First-principles data

wurtzite BeO (+3% uniaxial strain along [0001], other dimensions held) was studied in PBE, where its calculated band gap equals 7.3 eV. Experiment gives unstrained BeO (P63mc) a band gap of 10.5 eV.